First-principles data

Formula & System & Method & Remark & Splitting of the top two valence bands at K [meV] & Mean electrostatic potential at the upper layer's atoms minus the lower's [mV] \\
\hline
bilayer 3R-WSe2 with stacking sequence AbA-BcB from bottom to top & at +4% biaxial strain, sites lettered from the bottom, anions in capitals & rev-vdW-DF2 with spin-orbit coupling & not checked against measurements & 77 & -66.6 \\